First-principles data

Q: What does DD-RSH-CAM give for P on N's site in α-Si3N4 in P31c (on the 6c site with 3 Si neighbours at a mean 1.73 Å) (remark: not converged with the cell's size; a charge may not be stable; the carriers may be the host's own)?
A: The (3+/4+) thermodynamic transition level above the valence band edge is 0.22 eV, the (3+/4+) thermodynamic transition level below the conduction band edge is 7.03 eV, the (2+/3+) thermodynamic transition level above the valence band edge is 0.24 eV and the (2+/3+) thermodynamic transition level below the conduction band edge is 7.01 eV.

Task: estimate the r²SCAN result for fluorine at the nitrogen position in GaN (total magnetic moment 0 μB for q = +2 and 1 μB for q = +1) (remark: one charge is never the lowest (negative U); this method missed its lab check).
Answer: (+/2+) thermodynamic transition level above the valence band edge 2.29 eV and (+/2+) thermodynamic transition level below the conduction band edge 0.07 eV

Q: What does HSE06 give for O on an outer site of N in free-standing monolayer MoSi2N4 (remark: a shallow level, mostly set by the cell's size; depends on the cell's size; such values missed their lab check)?
A: The (0/+) thermodynamic transition level above the valence band edge is 1.85 eV, the (0/+) thermodynamic transition level below the conduction band edge is 0.43 eV and the position of the +1/0 defect transition level relative to E_vac is -3.94 eV.

Task: estimate the rev-vdW-DF2 result for Cl_Se defect in a free-standing 1T-HfSe2 monolayer (remark: a shallow level, mostly set by the cell's size; depends on the cell's size; such values missed their lab check).
Answer: (0/+) thermodynamic transition level above the valence band edge 0.38 eV, (0/+) thermodynamic transition level below the conduction band edge 0.19 eV and position of the +1/0 defect transition level relative to E_vac -5.31 eV

Q: What does rev-vdW-DF2 give for a vanadium–vacancy pair, with V substituting for W and the vacancy on the Se sublattice, in free-standing single-layer 2H-WSe2 (remark: such values missed their lab check)?
A: The (2-/-) thermodynamic transition level above the valence band edge is 2.29 eV, the (2-/-) thermodynamic transition level below the conduction band edge is -0.69 eV and the position of the -1/-2 defect transition level relative to E_vac is -3.03 eV.

Q: What does r²SCAN with HSE06 band edges give for interstitial Si in BN in F-43m (remark: a lower state may be missing; the guest may have taken a host atom's site; an unsure finite-size correction; the host's gap may be too narrow)?
A: The (2+/4+) thermodynamic transition level above the valence band edge is 1.00 eV, the (2+/4+) thermodynamic transition level below the conduction band edge is 4.79 eV, the (0/2+) thermodynamic transition level above the valence band edge is 2.98 eV and the (0/2+) thermodynamic transition level below the conduction band edge is 2.81 eV.

Q: What does DD-RSH-CAM + a hydrogenic model with r²SCAN's band mass give for lanthanum at the zinc position in GaInZnO4 in #160 (remark: less sure for a partly filled d or f shell; the host's gap may be too wide; this method missed its lab check)?
A: The (0/+) thermodynamic transition level above the valence band edge is 4.44 eV and the (0/+) thermodynamic transition level below the conduction band edge is 0.03 eV.

Q: What does r²SCAN with HSE06 band edges give for silver at the silicon position in 4H-SiC (substitutional site 2b, coordination number 4 with C ligands, mean bond length at the site 1.89 Å) (remark: less sure for a partly filled d or f shell; an unsure finite-size correction; the host's gap may be too narrow)?
A: The (3-/2-) thermodynamic transition level above the valence band edge is 2.69 eV and the (3-/2-) thermodynamic transition level below the conduction band edge is 0.45 eV.